1. Rh7Ge (space group Fm-3m, #225): DFT (r2SCAN) bulk modulus K 263 GPa
2. In6Ni5La7Ge3 (space group P-6, #174): DFT (r2SCAN) bulk modulus K 74 GPa
3. Cu2Pt7Ba3 (space group R-3m, #166): DFT (r2SCAN) bulk modulus K 124 GPa
4. BiAu8Ca3 (space group P3m1, #156): DFT (r2SCAN) bulk modulus K 92 GPa
5. AsI3F6 (space group P-1, #2): r2SCAN+rVV10 bulk modulus K 14 GPa
6. IrScAs (space group P-62m, #189): DFT (r2SCAN) bulk modulus K 176 GPa
7. ZnSrSb (space group C2/m, #12): r2SCAN+rVV10 bulk modulus K 43 GPa
8. C16H16O3 (space group P-1, #2): r2SCAN+rVV10 bulk modulus K 11 GPa
9. PbY3C (space group Pm-3m, #221): DFT (r2SCAN) bulk modulus K 83 GPa
10. AgMg2Sr8 (space group C2/m, #12): DFT (r2SCAN) bulk modulus K 16 GPa
11. Zn3TlCs2F12 (space group R-3m, #166): DFT (r2SCAN) bulk modulus K 51 GPa
12. Zn3Sr4Ge (space group Pmm2, #25): DFT (r2SCAN) bulk modulus K 29 GPa
13. BiPd9Ti2 (space group P4/mmm, #123): DFT (r2SCAN) bulk modulus K 170 GPa
14. AlZn3Ca2 (space group Cm, #8): DFT (r2SCAN) bulk modulus K 51 GPa
15. Sn2Rh (space group I4/mcm, #140): DFT (r2SCAN) bulk modulus K 123 GPa
16. Hf4C3S (space group R-3m, #166): DFT (r2SCAN) bulk modulus K 201 GPa
17. AlZnY2 (space group Fm-3m, #225): DFT (r2SCAN) bulk modulus K 66 GPa
18. Zn3AuLa (space group Cmcm, #63): DFT (r2SCAN) bulk modulus K 85 GPa
19. ZrHf3O (space group Pm-3m, #221): DFT (r2SCAN) bulk modulus K 139 GPa
20. Co2Ge3O8 (space group C2/m, #12): r2SCAN+U bulk modulus K 169 GPa
21. Au2PdMg3Y3 (space group P-62m, #189): DFT (r2SCAN) bulk modulus K 76 GPa
22. Rh3MgC (space group Pm-3m, #221): DFT (r2SCAN) bulk modulus K 218 GPa
23. Zr5ScN6 (space group C2/m, #12): DFT (r2SCAN) bulk modulus K 256 GPa
24. Co12Hf2P7 (space group P-6, #174): DFT (r2SCAN) bulk modulus K 236 GPa